First-principles data

1. near-interface O vacancy in Al2SiO5/GaN(0001), 3.7 Å on the Al2SiO5 side of interface 2 (N-face GaN(000-1)/a-Al2SiO5), 1 Al + 1 Si coordinated site: HISS (remark: one site in one model; includes a wider rearrangement of the stack; not converged with the cell's size; a lower structure may be missing; the same calculation in HSE06 missed its lab check) E_t − E_v (+2/0), GaN 3.63 eV
2. reaction Ru(cyclo[C(C(CH3)2)CHCHC(CH3)CHCH])(chd)* → Ru(chd)* + cyclo[C(C(CH3)2)CHCHC(CH3)CHCH]* on Ru(10-11), chd: 1,3-cyclohexadiene: harmonic transition-state theory on r2SCAN+rVV10//rev-vdW-DF2 (remark: the same calculation in rev-vdW-DF2 missed its lab check on barriers; an adsorbate's ring lies on the surface, and has nearly left its metal; the saddle has no imaginary mode on a rigid slab; the barrier may be too low, as DFT didn't follow the whole path) base-10 logarithm of the forward reaction rate constant in s⁻¹ at 200 °C 6.2, base-10 logarithm of the forward reaction rate constant in s⁻¹ at 300 °C 7.3, base-10 logarithm of the forward reaction rate constant in s⁻¹ at 400 °C 8.1, log10 k_b (s⁻¹ per site, unit coverages) at 300 °C 3.7
3. elementary step Ir(1,5-cyclooctadiene)(cyclopentadienyl)* + O* → Ir(cyclo[CCH2CH2CHCHCH2CH2CH])(cyclopentadienyl)* + OH* over Ir(111), cod: 1,5-cyclooctadiene: harmonic transition-state theory on rev-vdW-DF2 (remark: this method missed its lab check on barriers; an adsorbate's ring lies on the surface, and has nearly left its metal; a lower path, on which other bonds change too, may exist) log10 k_b (s⁻¹ per site, unit coverages) at 300 °C -12.0
4. silver [Fm-3m], substitutional lithium impurity: r²SCAN (remark: not checked against measurements) Li defect formation energy (reference: elemental bulk Li) -0.45 eV
5. a (111) superlattice of rock-salt SrO and BaO, 2 and 2 cation planes in turn, stress-free, space group R-3m, pseudocubic axes a ≤ b ≤ c: r2SCAN+rVV10 (remark: this method missed its lab check) soft phonon frequency for polarization along a 158 cm-1, frequency of the soft mode polarized along b 158 cm-1, frequency of the soft mode polarized along c 158 cm-1, fractional soft-mode contribution to ε_ion along a 0.58, ratio of the soft-mode dielectric strength to the ionic permittivity along b 0.58, Δε_soft/ε_ion along c 0.58
6. initially bare NiSi(010), in the setting Pnma, whose b is the shortest axis, after adsorbing 3.5 S per nm², removal of one surface atom as Ni(g), 1.13 nm² cell: RPBE//r2SCAN+rVV10 (remark: not checked against measurements; a rebuilt layer, which a real surface needn't reach; an upper bound; the starting surface has a lower form) energy required for removal at the least strongly held site found, any ligands being taken from the surface 5.32 eV
7. AlGa7As8 [F-43m], iron interstitial, alloy with ordered site occupancies: HSE shortest Fe–As separation, defect charge +2 2.47 Å, shortest Fe–Ga separation, defect charge +1 2.54 Å
8. non-crystalline Ga-Zn oxide of metal composition Ga:Zn = 5:1, O atom (bonded to 3 Ga and 1 Zn; to 3 Ga without the defect; 3.45 Å from the defect) at interstitial H (charge +1; as a hydroxyl; nearest metals Ga at 2.5 Å, Ga at 2.6 Å, Ga at 2.6 Å, Ga at 2.7 Å and Ga at 3.3 Å): HSE06 on r2SCAN geometries (remark: such values missed their lab check; a learned potential made the glass; includes a lasting rearrangement of the glass) C_Q (e²qQ/h) of ¹⁷O 4.26 MHz
9. β-Si3N4(0001) with surface group densities of 6.0 nm⁻² for OH and 6.0 nm⁻² for NH, etch step (*N)Si(OH)3 + H2O(g) + H2O(g) → *NH + H2O(g) + Si(OH)4(g) (H2O breaking the last Si-N back bond, with a second H2O as the proton's relay; once the site has reacted with 2 H2O), 1.50 nm² slab model: r2SCAN+rVV10 (remark: the reference surface relaxed to a lower form; the surface is metastable, as it has a lower form) transition-state shift in the cell's outward dipole moment, referenced to the surface before the step 0.09 e Å, outward dipole difference per cell, μ_final − μ_initial, between the surfaces after and before the step, with any gaseous product desorbed 0.03 e Å
10. 6-atom In cluster on bare distorted cubic TaN(100), lowest-lying isomer found, unreacted with the support: GGA-PBEsol (remark: the same calculation in r2SCAN+rVV10 missed its lab check; a soft, vacancy-free slab, unlike the real crystal) island binding energy per atom with respect to well-separated adatoms (> 0 if bound) 0.34 eV, energy cost of splitting off one atom as an isolated adatom 0.54 eV, cluster binding energy per atom with respect to atoms in vacuum (> 0 if bound) 2.77 eV, binding energy relative to separate adsorbed clusters of 4 and 2 atoms (positive if bound) 0.40 eV, binding energy relative to separate adsorbed clusters of 3 and 3 atoms (positive if bound) 0.49 eV
11. five-coordinate site of α-AlF3(01-12), ligand transfer F* + TiCl4 → Cl* + TiFCl3, which hands Cl to a top Al atom (originally bonded to 5 F; already with 1 Cl in place of as many F), A = 1.92 nm² per surface cell: r2SCAN+rVV10 (remark: this method missed its lab check on barriers; a higher saddle may lie on the way; no saddle was found; other bonds change too; the barrier may be largely the molecule's release from another site; the ligand ends on another atom) overall activation barrier including product desorption (maximum energy increase from any state to a subsequent one) 1.77 eV
12. (0001) face of hexagonal-phase La2O3 after hydroxylation, with OH at an areal density of 10.0 nm⁻², surface O atom (bonded to H and 2 La, and to Al of the adsorbate; 0.2 Å above the adsorbate-free surface's top heavy atom) beside the adsorbed product of the step O-H* + AlCl3 → O-AlCl2* + HCl, adsorbed at a surface density of 0.83 × 10¹⁴ per cm²: r2SCAN+rVV10 (remark: one of several forms of this termination; the surface is metastable, as it has a lower form; the product may have lower forms) bond length d(O-H) 0.96 Å, shortest O-La bond distance 2.64 Å, largest bond length d(O–La) 2.83 Å, r(O_surf–Al_ads) 1.79 Å
13. amorphous In-Ga oxide (In:Ga = 2:1), O atom (bonded to 3 In and 1 Ga; 3.12 Å from the defect) at an O vacancy holding one H (charge +1; as H on metal; the missing O was bonded to 4 In; nearest metals In at 2.0 Å, In at 2.3 Å, In at 2.4 Å, In at 2.5 Å and In at 3.3 Å): LAK on r2SCAN geometries (remark: such values missed their lab check; a learned potential made the glass; includes a lasting rearrangement of the glass; the sign means little, as η is near 1) C_Q (e²qQ/h) of ¹⁷O -2.10 MHz
14. Si0.5Ge0.5(100) dimer row with OH on Si and H on Ge in every dimer, alternating side to side, band of the O-H stretch of OH bonded to Si (3 modes per cell) at the reacting site before the step O-H* + SiMe3(NMe2) → O-SiMe3* + HNMe2, A_cell = 1.2 nm²: GGA-PBEsol (remark: not checked against measurements; one random arrangement of the alloy; rough, from few k-points) IR intensity per cell summed over both in-plane directions 220 km/mol
15. C-type yttrium oxide, defect pair of fluorine on the oxygen site and germanium on the yttrium site, charge -1, spin 1/2, on the Y site with 6 O at a mean 2.28 Å, about C1 symmetry, nucleus: Y with 1 F at 2.22 Å and 5 O at 2.23 to 2.34 Å, 3.48 Å from the atom with the most spin: PBEsol on HSE06 geometries site spin magnetisation (Voronoi-cell integration) 0.061 electrons
16. monoclinic HfO2 [P21/c], Rh on Hf's site, charge +2, spin 3/2, about C1 symmetry, nucleus: Rh with 6 O at 1.85 to 2.13 Å, part of the defect and with the most spin: PBEsol on HSE06 geometries (remark: transition-metal guests' couplings missed their lab check; a lower, rearranged state exists; the orbital term is left out, and may be large) isotropic ¹⁰³Rh hyperfine coupling a 17.3 MHz, anisotropic ¹⁰³Rh hyperfine constant b (A∥ = a + 2b) -3.95 MHz
17. rock-salt magnesium oxide, defect pair of gallium on the magnesium site and a hydrogen interstitial, charge 0, C3v symmetry, local vibrational mode: the 2nd highest of 2, a bend or wag of H across its bond to Ga, 2-fold degenerate: RPBE at r2SCAN's lattice mode frequency (harmonic) 1181 cm-1
18. OH-terminated amorphous SiO2 (4.1 OH nm⁻²), Al atom (in C4H10AlO; bonded to O and C, and to 2 O of the surface) of the adsorbed product of the step O-H* + AlMe2(OiPr) → O-AlMe(OiPr)* + CH4, adsorbed at a surface density of 0.69 × 10¹⁴ per cm²: r2SCAN on r2SCAN+rVV10 geometries (remark: one small patch, and a learned potential made the glass; the surface is metastable, as it has a lower form; the product may have lower forms) ground-state Bader charge of Al 2.42 e, Bader charge of Al with the core hole (hole charge included) 2.75 e, screening electrons gained by the adsorbate with the core hole (Bader count, which overstates charge transfer) 0.23
19. Rh(100): SiH3OC(CF3)(CHC(CF3)(O))* -> SiH2OC(CF3)(CHC(CF3)(O))* + H*: harmonic transition-state theory on optB88-vdW//rev-vdW-DF2 (remark: the same calculation in rev-vdW-DF2 missed its lab check on barriers; it probably has a faster way to split; the saddle is mainly another motion than the bond's breaking) base-10 logarithm of the forward reaction rate constant in s⁻¹ at 200 °C 11.6, base-10 logarithm of the forward reaction rate constant in s⁻¹ at 300 °C 11.9, base-10 logarithm of the forward reaction rate constant in s⁻¹ at 400 °C 12.1, log10 k_b (s⁻¹ per site, unit coverages) at 300 °C 2.6, log10 γ at 300 °C, γ = reaction probability per gas-surface collision 0.0
20. low-density a-InGaZnO4 model with ρ = 5.53 g·cm⁻³, O atom (bonded to 2 In and 1 Zn; 3.62 Å from the defect) at interstitial H (charge +1; as a hydroxyl; nearest metals Ga at 2.3 Å, Zn at 2.3 Å, Zn at 2.7 Å, Ga at 2.8 Å and In at 3.0 Å): LAK on r2SCAN geometries (remark: such values missed their lab check; a learned potential made the glass) C_Q (e²qQ/h) of ¹⁷O 5.39 MHz
21. monolayer WSe2, etch step Cl2(g) → Cl (held as an anion, near the surface but with no covalent bond to it) + Cl (on 1 Se) (Cl2 breaking its Cl-Cl bond), 1.51 nm² slab model: transition-state theory on HSE06-D3(BJ)//r2SCAN+rVV10 (remark: not checked against measurements) log10 reaction rate (s⁻¹ per free site, from gas, 1 Torr, 25 °C) -15.5, log10 reaction rate (s⁻¹ per free site, from gas, 1 Torr, 250 °C) -7.7, log10 reaction rate (s⁻¹ per free site, from gas, 1 Torr, 600 °C) -3.3, log₁₀ of the surface reaction rate constant k (s⁻¹) from the adsorbed state at 25 °C -11.0, log₁₀ of the surface reaction rate constant k (s⁻¹) from the adsorbed state at 250 °C -1.0, log₁₀ of the surface reaction rate constant k (s⁻¹) from the adsorbed state at 600 °C 4.3
22. zinc-blende AlP [F-43m], Li on Al's site: r2SCAN with HSE06 band edges (remark: a further charge may be stable) highest stable defect charge state 0.00 e, q_min (lowest stable charge state) -2 e
23. non-crystalline In-Zn oxide of metal composition In:Zn = 5:1, O atom (bonded to 4 In at 2.10 to 2.33 Å), pristine, quenched model 4: r²SCAN (remark: such values missed their lab check; a learned potential made the glass) C_Q (e²qQ/h) of ¹⁷O 1.67 MHz, electric field gradient asymmetry parameter 0.74
24. pristine Pt(111), ordered monolayer of the thiol C11H24OS (R-SH → RS* + ½ H2, R = 11-hydroxyundecyl): r2SCAN+rVV10 on rev-vdW-DF2 geometries (remark: not checked against measurements; a small difference, which magnifies errors) ΔE per added molecule (3.75 → 4.28 molecules/nm², ΔE < 0 favorable) -2.3 eV, ΔE per added molecule (4.28 → 5.00 molecules/nm², ΔE < 0 favorable) -1.6 eV
25. La_i in amorphous Ru50Ti50, initially placed in the largest voids and relaxed, averaged over sites: RPBE on r2SCAN geometries (remark: the same calculation in r2SCAN missed its lab check; a learned potential made the glass; single hops understate the barrier to diffusion) lowest single-hop migration barrier 1.18 eV
26. zinc-blende boron nitride, defect pair of sulfur on the nitrogen site and a boron-site vacancy, charge +1, spin 1/2, about Cs symmetry, nucleus: S with 3 B at 1.88 to 1.89 Å, part of the defect, 2.37 Å from the atom with the most spin: HSE (remark: may be spin-contaminated; the isotropic part lacks core polarization) ³³S principal hyperfine coupling constant of smallest magnitude 43.5 MHz, ³³S HFC tensor principal component (intermediate in magnitude) 58.4 MHz, largest-magnitude principal value of the ³³S hyperfine tensor 81.8 MHz
27. orthorhombic (Pca2_1) Hf0.5Zr0.5O2(001) ferroelectric capacitor with Ti-terminated TiN(111) electrodes at zero bias, 8 cation planes thick, ordered alloy, rock-salt TiN strained to fit the film, abrupt single-domain model, polarization counted from cubic fluorite, with Y in place of all the outermost cations and 1/2 O removed for each outermost cation at its top interface, polarized away from the top interface, planes counted from the interface that the polarization points away from: r2SCAN+rVV10 (remark: not checked against measurements; the film became distorted at an interface) polar cation–anion off-centring along the film normal in cation layer 2 0.34 Å, polar cation–anion off-centring along the film normal in cation layer 3 0.22 Å, polar cation–anion off-centring along the film normal in cation layer 4 0.22 Å, polar cation–anion off-centring along the film normal in cation layer 5 0.22 Å, polar cation–anion off-centring along the film normal in cation layer 6 0.22 Å, polar cation–anion off-centring along the film normal in cation layer 7 0.14 Å
28. Al2O3/GaN(0001) with C_N near the interface, 1.5 Å from the Al2O3/Ga-face GaN(0001) interface (interface 1), on the GaN side: HSE (remark: one site in one model; shallow levels aren't counted; includes a wider rearrangement of the stack; its depth differs with its charge) stable defect charge at E_F − E_V = 0, with E_V that of GaN 4 e, q (E_F at GaN CBM) -1 e
29. tungsten [Im-3m], periodically ordered alloy containing 1 As_W per 16 W lattice sites, charge-neutral W15As cell with Pm-3m symmetry, uniaxial tensile loading along [100], all other stress components relaxed to zero: r²SCAN deformation energy ΔE at 14.2% strain in tension 223.2 meV atom⁻¹, deformation energy ΔE at 15% strain in tension 241.7 meV atom⁻¹, deformation energy ΔE at 16.2% strain in tension 269.7 meV atom⁻¹, deformation energy ΔE at 17.5% strain in tension 296.3 meV atom⁻¹
30. fluorinated wurtzite ZnO(0001), with 5.6 bridging F per nm², surface Zn atom (bonded to 3 O, and to O of the adsorbate; 1.2 Å below the adsorbate-free surface's top heavy atom; one of 2 alike) beside reacted acetic acid (split into C2H3O2 (on Zn) and H (on F)), coverage 0.92 per nm²: r2SCAN on r2SCAN+rVV10 geometries (remark: the slab has an unscreened polarization field; other products may be lower) ground-state Bader charge of Zn 1.35 e, Bader charge of Zn with the core hole (hole charge included) 1.94 e
31. InP (110) surface, bare before adsorption, with 8.2 × 10¹⁴ Br atoms/cm² adsorbed, reaction Br(g) → Br(surface), A = 1.47 nm² per surface cell: rev-vdW-DF2//r2SCAN+rVV10 (remark: r2SCAN+rVV10 missed its lab check on metals; a rebuilt layer, which a real surface needn't reach) mean energy change of the reaction on going from zero to this coverage -2.66 eV
32. perovskite BaZrO3 with 2 Ga substituting for Zr and 1 O vacancy per 8 formula units, lowest-energy arrangement found, fully relaxed cell, Amm2: r2SCAN+rVV10 (remark: not checked against measurements; its symmetry isn't settled) O character of the VBM 0.99